Simulation summary

With r2SCAN, we obtain for LiCaSb (P63mc) a computed band gap of 0.74 eV.

Calculations on KLiSn4Te5 (I-4) with PBE yield an atomic volume of 33.0 Å³/atom.

Calculations on CaCu4Sn2 (#140) with r2SCAN, from the optical spectrum yield a free-carrier plasma frequency ωp of 5.01 eV.

Calculations on CaLuC4 (#141) with r2SCAN yield a magnetic moment per atom of 0.00 μ_B/atom.